Calculated properties

Tl3YAc2Se6 in C2/m by r2SCAN+rVV10 -> occupied Ac 5f band center relative to the valence band maximum -2.30 eV, Se 4p orbital occupancy per atom 4.6, occupied Se 4p band center relative to the valence band maximum -2.16 eV
ordered Cs0.5Rb0.5YbP in P4mm by r2SCAN+rVV10 -> occupied Yb 4f band center relative to the valence band maximum -0.09 eV, P 3p orbital occupancy per atom 4.2, occupied P 3p band center relative to the valence band maximum -2.67 eV